HSE06 hybrid DFT run on B3 aluminum monophosphide, rhenium atom occupying an aluminum lattice site (remark: a charge may not be stable) finished: lowest stable defect charge state = -1 e